Simulation summary

| crystal | space group | system | experiment | functional | remark | result |
|---|---|---|---|---|---|---|
| InYNa2I6 | R3 | neutral missing Na atom (v_{Na}) (site 2 of 2), supercell size: 30 atoms | - | GGA-PBEsol | doubtful: the moment doesn't fit the electron count, so bands are partly filled on this k-mesh | net spin moment of the cell 0.556 μB; largest spin moment on one atom 0.163 μB |
| MgRa2Sb2 | Ibam | - | - | HSE | - | computed widest gap near the Fermi level 1.304 eV; computed gap between filled and empty levels 1.304 eV |
| Pd4Cr(001) surface | I4/m | film 7.7 angstroms in thickness | - | r²SCAN | not the ground state | work function 4.77 eV |
| InHg2RbTe4 | I222 | - | - | r2SCAN+D3(BJ)+SOC | - | formation energy -0.52 eV/atom |
| Hg2SiS4 | I-4 | neutral S antisite on the Hg site (S_{Hg}) (site 2 of 2), supercell size: 35 atoms | - | DD-PBE0 | - | computed widest gap near the Fermi level 1.983 eV; computed gap between filled and empty levels 1.983 eV |
| Sb2TeSeBr2 | Pm | - | - | r2SCAN+D3(BJ) | - | volume 31.7 Å³/atom |
| GaTi2C MAX phase | P6_3/mmc | B incorporated on the C sublattice (B_{C}), 1/8 substitution | - | GGA-PBEsol | - | substitution energy 1.54 eV |
| BiAu4Pd4(110) surface | I4/mmm | film 12.3 angstroms in thickness | - | vdW-DF-C09 | doubtful: it includes the strain energy of another functional's geometry | surface energy 1.68 J/m2 |
| Ba2TiO4 | P21/c | Lu substituting for Ti, 1 in 4 | - | HSE | - | computed widest gap near the Fermi level 2.715 eV; computed gap between filled and empty levels 2.414 eV; net spin moment of the cell 1 μB; largest spin moment on one atom 0.580 μB |
| ScV4Al8 | I4/mmm | Si substituting for Al (10-fold site), 1 in 16 | - | r²SCAN | - | substitution energy -0.38 eV |
| SnAs | P63/mmc | (10-10) surface, 3.4 Å film | - | r2SCAN+D3(BJ) | - | density of states within about 0.2 eV of the Fermi level 0.452 states/eV per atom |
| Ge3C | R-3m | - | - | r²SCAN | - | formation energy 0.56 eV/atom |
| CdHgTe2 | P21/c | neutral Te vacancy (site 2 of 2), 32-atom cell | - | rVV10 | - | mean outward shift of the defect site's first shell of neighbours -0.303 Å; largest shift of a host atom 1.142 Å |
| GaAgMg2Ba | I4mm | neutral missing Ba atom (v_{Ba}), supercell size: 25 atoms | - | r2SCAN+D3(BJ)-ATM | - | density of states within about 0.4 eV of the Fermi level 0.566 states/eV per atom |
| Ga2AlPAs2 | Imm2 | (010) surface, 5.9 Å film | - | HLE16 | - | electron affinity 5.34 eV |
| NbZrSb(100) surface | Pnma | film 14.7 angstroms in thickness | - | GGA-PBEsol | - | density of states within about 0.2 eV of the Fermi level 0.693 states/eV per atom |
| Co3CrTa2 | R-3m | - | - | r²SCAN | - | density of states within about 0.4 eV of the Fermi level 1.164 states/eV per atom |
| NiCs2Br5 | I4mm | - | - | GGA-PBEsol | - | lowest optical phonon at the zone centre (negative if imaginary) 31.66 cm⁻¹ |
| BaScP | P4/nmm | - | - | PET-MAD-S 1.6 (machine-learned potential) | - | shear modulus (Hill average) 10.81 GPa; Young's modulus (Hill average) 28.51 GPa; elastic constant C11 72.09 GPa; elastic constant C12 23.11 GPa; elastic constant C13 11.05 GPa; elastic constant C33 28.75 GPa |
| LaMg4Ca3 | P4/mmm | neutral missing Mg atom (v_{Mg}) (next to 4 Ca and 4 La), supercell size: 32 atoms | - | mBEEF | - | density of states within about 0.4 eV of the Fermi level 0.886 states/eV per atom |
| Sr5As3H | P6_3/mcm | - | - | HSE | - | computed widest gap near the Fermi level 1.281 eV; computed gap between filled and empty levels 1.281 eV |
| AlAu3Mn2(110) surface | P4mm | film 4.8 angstroms in thickness | - | MACE-MPA-0 (machine-learned potential) | - | surface energy 0.74 J/m2 |
| Mg3ZnO4 | Cmmm | - | - | HSE | - | computed band gap 5.15 eV |
| NiPtCoSi6 | P3m1 | neutral missing Ni atom (v_{Ni}), relative to the pure elements, supercell of 36 atoms | - | r²SCAN | - | formation energy 3.00 eV |
| ZrScP2 | P4/mmm | - | - | PET-OMAD-S (machine-learned potential) | - | formation energy -1.53 eV/atom |
| C14 Be2W | P63/mmc | neutral H interstitial, 36-atom cell | - | r²SCAN | - | largest shift of a host atom 0.109 Å |
| paraguanajuatite (Bi2Se3) | - | Ni incorporated on the Bi sublattice (Ni_{Bi}), 1/14 substitution | - | rVV10 | doubtful | net spin moment of the cell 1.042 μB |
| YScCu | I4mm | neutral Sc vacancy, 27-atom cell, from the pure elements | - | N12 | doubtful: it includes the strain energy of another functional's geometry | formation energy 1.72 eV |
| MoW2TaS8 | Cm | - | - | MGGAC | - | density of states within about 0.4 eV of the Fermi level 0.224 states/eV per atom |
| Mg2Si | Fm-3m | - | band gap = 0.77 eV (antifluorite, 0 K) | PBE0-1/3 | - | computed widest gap near the Fermi level 1.578 eV; computed gap between filled and empty levels 1.578 eV |
| AcLi2BS4(100) surface | I-42m | film 9.5 angstroms in thickness | - | HSE | - | ionization energy 6.62 eV |
| cubic Sc2O3 | Ia-3 | Lu incorporated on the Sc sublattice (Lu_{Sc}) (site 1 of 2), 1/16 substitution | undoped Sc2O3 (Ia-3): band gap = 5.7 eV | HSE | - | computed widest gap near the Fermi level 5.656 eV; computed gap between filled and empty levels 5.656 eV |